Calculated properties

Calculations on Ag5Pd3Al [Imm2] with LAK yield an electronic DOS in a window of about ±0.4 eV centered on the Fermi energy of 0.273 states/eV per atom.

With DFT (PBEsol), we obtain for LaPd4Zn7Ga [Cm] (far configuration) an electronic DOS in a window of about ±0.4 eV centered on the Fermi energy of 0.459 states/eV per atom and a binding energy Eb of the defect pair (negative for attraction) of 0.035 eV.